Computed values

According to HSE06 + spin-orbit coupling, GaCd₂AgTe₄ (space group I-42m) has a undoped Seebeck coefficient with scattering by density of states (600 K) of -989 μV/K and a undoped Seebeck coefficient with scattering by density of states (900 K) of -660 μV/K.
According to HSE06 + spin-orbit coupling, ZnBaAsF (space group P4/nmm) has a undoped Seebeck coefficient with scattering by density of states (600 K) of -709 μV/K and a undoped Seebeck coefficient with scattering by density of states (900 K) of -505 μV/K.
According to HSE06 + spin-orbit coupling, ordered Mg₀.₅Cd₀.₅Te₀.₅Se₀.₅ (space group R3m) has a undoped Seebeck coefficient with scattering by density of states (900 K) of -824 μV/K.
At the r2SCAN + spin-orbit coupling level, copper gallium diselenide (space group P3m1) (remark: The undoped crystal's own electrons and holes change the coefficient by 10 μV/K or more up to 10²⁰ per cm³ at 300 K, up to 10²¹ at 600 K and up to 10²¹ at 900 K, and the second set's often at heavier doping and lower temperature too. Those values, of which some even have their sign reversed, hang on the overlap, and on giving electrons and holes the same relaxation time. r2SCAN can close a real gap. HSE06 gives these bands no gap) shows a undoped Seebeck coefficient with scattering by density of states (300 K) of -65 μV/K, a undoped Seebeck coefficient with scattering by density of states (600 K) of -85 μV/K and a undoped Seebeck coefficient with scattering by density of states (900 K) of -68 μV/K.
At the r2SCAN + spin-orbit coupling level, ordered W₀.₅Mo₀.₅Se₁.₅S₀.₅ (space group P-6m2) (remark: The undoped crystal's own electrons and holes change the coefficient by 10 μV/K or more up to 10¹⁸ per cm³ at 600 K and up to 10¹⁹ at 900 K, and the second set's often at heavier doping and lower temperature too. Those values, of which some even have their sign reversed, hang on the gap, and on giving electrons and holes the same relaxation time. r2SCAN usually makes a gap too narrow. HSE06 gives these bands a gap of 0.79 eV) shows a undoped Seebeck coefficient with scattering by density of states (300 K) of -287 μV/K, a undoped Seebeck coefficient with scattering by density of states (600 K) of -314 μV/K and a undoped Seebeck coefficient with scattering by density of states (900 K) of -262 μV/K.
At the r2SCAN + spin-orbit coupling level, TiAg₂BaS₄ (space group I222) (remark: The undoped crystal's own electrons and holes change the coefficient by 10 μV/K or more up to 10¹⁸ per cm³ at 600 K and up to 10¹⁹ at 900 K, and the second set's often at heavier doping and lower temperature too. Those values hang on the gap, and on giving electrons and holes the same relaxation time. r2SCAN usually makes a gap too narrow. HSE06 gives these bands a gap of 1.25 eV) shows a undoped Seebeck coefficient with scattering by density of states (300 K) of 938 μV/K, a undoped Seebeck coefficient with scattering by density of states (600 K) of 509 μV/K and a undoped Seebeck coefficient with scattering by density of states (900 K) of 354 μV/K.
At the HSE06 + spin-orbit coupling level, Ca4Bi2O (space group I4/mmm) shows a undoped Seebeck coefficient with scattering by density of states (600 K) of -148 μV/K and a undoped Seebeck coefficient with scattering by density of states (900 K) of -64 μV/K.
At the r2SCAN + spin-orbit coupling level, InSbSe (space group Cm) shows a undoped Seebeck coefficient with scattering by density of states (600 K) of -930 μV/K and a undoped Seebeck coefficient with scattering by density of states (900 K) of -627 μV/K.
According to r2SCAN + spin-orbit coupling, CuSi₂P₃ (space group Cc) (remark: The undoped crystal's own electrons and holes change the coefficient by 10 μV/K or more up to 10¹⁸ per cm³ at 600 K and up to 10¹⁹ at 900 K, and the second set's often at heavier doping and lower temperature too. Those values, of which some even have their sign reversed, hang on the gap, and on giving electrons and holes the same relaxation time. r2SCAN usually makes a gap too narrow. HSE06 gives these bands a gap of 0.98 eV) has a undoped Seebeck coefficient with scattering by density of states (300 K) of -531 μV/K, a undoped Seebeck coefficient with scattering by density of states (600 K) of -279 μV/K and a undoped Seebeck coefficient with scattering by density of states (900 K) of -171 μV/K.
At the HSE06 + spin-orbit coupling level, Zr₆O₁₁ (space group Pmm2) shows a undoped Seebeck coefficient with scattering by density of states (600 K) of 362 μV/K and a undoped Seebeck coefficient with scattering by density of states (900 K) of 218 μV/K.
According to HSE06 + spin-orbit coupling, bismuth disulfide (space group P2₁) has a undoped Seebeck coefficient with scattering by density of states (600 K) of -753 μV/K and a undoped Seebeck coefficient with scattering by density of states (900 K) of -516 μV/K.
According to HSE06 + spin-orbit coupling, GaCa₂GeP (space group P2₁/m) has a undoped Seebeck coefficient with scattering by density of states (300 K) of 561 μV/K, a undoped Seebeck coefficient with scattering by density of states (600 K) of 301 μV/K and a undoped Seebeck coefficient with scattering by density of states (900 K) of 210 μV/K.